First-principles data

Calculations on the transition state of the gas-phase protolysis Ir(C2H4)2Cp + HI → Ir(C2H4)2I + CpH (along the singlet reaction coordinate) with ωB97X-D3(BJ) yield a magnitude of the imaginary frequency of 76 cm-1, a Ir-H distance (additional bond between the two reactants) of 2.11 Å, a Ir-H Mayer bond order (additional bond between the two reactants) of 0.16 and a total Hirshfeld charge on the first reactant's atoms of 0.60 e.
With transition-state theory on RPBE//r2SCAN+rVV10, we obtain for the etch step (*NH)SiF3 + H2O(g) → *NH2 + SiF3(OH)(g) (H2O breaking the last Si-N back bond) on α-cristobalite SiO2(101) surface with 4.9 single silanols/nm² (A_cell = 1.63 nm²) (remark: r2SCAN+rVV10 missed its lab check on barriers) a log10 of the rate of crossing the barrier in s⁻¹ (from the gas at 1 Torr, per free site, 250 °C) of -7.0, a log10 of the rate of crossing the barrier in s⁻¹ (from the gas at 1 Torr, per free site, 600 °C) of -3.5, a log10 of the rate constant of crossing the barrier in s⁻¹ (from the adsorbed state, 25 °C) of -10.2, a log10 of the rate constant of crossing the barrier in s⁻¹ (from the adsorbed state, 250 °C) of -0.8 and a log10 of the rate constant of crossing the barrier in s⁻¹ (from the adsorbed state, 600 °C) of 4.1.
With RPBE, we obtain for Nb at the Σ5 (001) twist grain boundary in bcc Mo (one segregated atom for every 0.99 nm² of boundary) (remark: the same calculation in r2SCAN missed its lab check) a segregation energy from a substitutional site in bulk Mo (negative if bound) (most stable site) of -0.12 eV.
With LAK on r2SCAN geometries, we obtain for an O atom (bonded to 1 In and 4 Zn; to 1 In and 3 Zn without the defect; 3.36 Å from the defect) at an O vacancy (charge +2; the missing O was bonded to 2 In and 2 Zn; nearest metals In at 1.6 Å, Zn at 2.8 Å, In at 2.8 Å, Zn at 3.2 Å and Zn at 3.2 Å) in amorphous In-Zn oxide (In:Zn = 1:3) (remark: such values missed their lab check; a learned potential made the glass; includes a lasting rearrangement of the glass) a quadrupole coupling C_Q of ¹⁷O of 2.17 MHz.
Calculations on a C atom (in C5MoO5; bonded to O and Mo; one of 5 alike) of reacted Mo(CO)6 (split into C5MoO5 (on Co and Si) and CO (on Co)) on clean Si-Co-Si trilayer-terminated CoSi2(111) (surface concentration Γ = 0.91 nm⁻²) with r2SCAN on r2SCAN+rVV10 geometries (remark: other products may be lower) yield a Bader charge of C (ground state) of 0.83 e, a Bader charge of C (with the core hole, counting its charge) of 0.22 e, an adsorbate's gain of Bader electrons with the core hole (which overstates the charge transfer) of 0.84 and a range of the initial-state C 1s shifts over the like atoms (highest less lowest) of 0.11 eV.
With HSE06 on r2SCAN geometries, we obtain for an In atom (bonded to 5 O; 3.58 Å from the defect) at interstitial H (charge +1; as a hydroxyl; nearest metals Ga at 2.4 Å, Ga at 2.7 Å, Zn at 2.7 Å, Ga at 2.8 Å and Ga at 3.2 Å) in amorphous InGaZnO4 (remark: such values missed their lab check, which had only other elements; a learned potential made the glass; includes a lasting rearrangement of the glass) a quadrupole coupling C_Q of ¹¹⁵In of -224 MHz.
Calculations on the formation of [YF(H2O)7]²⁺ from [Y(H2O)8]³⁺ and F⁻ in aqueous solution with release of H2O with PBE0-D3(BJ)/SMD//B3LYP-D4 with no outer waters (remark: the same calculation in ωB97M-V/SMD missed its lab check; the method's mean absolute error on like measurements is 8.8 log units) yield a log10 of the binding constant at 25 °C of 18.4.
With PBEsol, we obtain for the band of the Ge-H stretch of GeH2 bonded to two Si (the lower in wavenumber of 2 such; one mode per cell) at the reacting site before the step Cl* + H* → HCl(g) (with one atom from each of two neighbouring top atoms that aren't dimerised (SiH-Cl and GeH-H); each site atom also has an outer H) on Si(001)-(2×1) slab with the remaining surface sites passivated by hydrogen (2.4 nm² per periodic cell) a harmonic wavenumber of 2007 cm-1.
With r2SCAN molecular dynamics, we obtain for one impact of a neutral 6.8 eV Xe atom on clean (111) surface of platinum (angle to normal: 45°, impact parameters: 1.71 Å and 0.47 Å (two top-layer Pt atoms), slab temperature: 0 K) (remark: not checked against measurements; one trajectory, not a mean) a number of the slab's bonds left broken of 0.00.
With ωB97M-V/C-PCM//B3LYP-D4, we obtain for H3O⁺-promoted acid hydrolysis of the Si-Br bond of the halogen-etched Si model cluster Si(SiH3)3-Br in water (explicit solvation by 3 further H2O, 1 mol dm⁻³ etchant, by an associative mechanism) (remark: this method missed its lab check; a structure keeps a stray imaginary mode; probably too high, as the hydronium must stay beside the bond) a Gibbs energy of the reactant complex relative to the separated reactants (25 °C) of 38.1 kJ/mol.
Calculations on a Na atom occupying a Si lattice site in alpha-Si3N4 (substitutional on Wyckoff letter c (multiplicity 6), nitrogen coordination number 4, mean neighbour distance 1.74 Å) with r2SCAN with HSE06 band edges yield a zero phonon line (hole capture at charge -2) of 3.11 eV, a relaxation energy (hole capture at charge -2) of 2.00 eV, a mean phonon energy (hole capture at charge -2) of 25 meV, a lower bound on the Huang Rhys factor (hole capture at charge -2) of 79.9, a classical barrier to nonradiative capture (hole capture at charge -2) of 0.15 eV and an emission width at 300 K (hole capture at charge -2) of 0.79 eV.
Calculations on Sb on As's site in zinc-blende AlAs [F-43m] (neutral) with r²SCAN yield a distance from Sb to Al (the 4 nearest Al) of 2.61 Å and a stretching force constant between Sb and Al (the 4 nearest Al) of 6.4 eV/Å².
With r2SCAN-D4//ωB97X-D3(BJ), we obtain for the gas-phase dissociative electron attachment e⁻ + BMe2(OSiMe3) → BMe2 + OSiMe3⁻ (remark: not checked against measurements) a thermochemical threshold energy at 0 K of 3.30 eV.
Calculations on tris(acetylacetonato)ruthenium adsorbed on NH2/NH3-terminated AlN(0001), with NH2 on 3/4 and NH3 on 1/4 of the topmost Al atoms (in-plane cell area 1.00 nm²) with optB88-vdW//r2SCAN+rVV10 (remark: not checked against measurements; crowded by its periodic images; the polar slab has an unscreened field) yield a molecular adsorption energy (negative if bound) of -1.12 eV.
With r2SCAN+rVV10 on rescaled r2SCAN geometries, we obtain for nitrogen trapped by the titanium vacancy in Al3Ti [I4/mmm, tetragonal] (remark: not checked against measurements) a log10 of the vacancies per host atom needed to trap half of the N (100 °C) of -3.1, a log10 of the vacancies per host atom needed to trap half of the N (400 °C) of -2.1 and a log10 of the vacancies per host atom needed to trap half of the N (800 °C) of -1.7.
With ωB97M-V//ωB97X-D3(BJ), we obtain for the S⁻ + CoS⁺ ion-pair channel of gas-phase CoS2 under electron impact (remark: not checked against measurements; a ground state's spin is unsure) a thermochemical threshold energy at 0 K of 8.79 eV.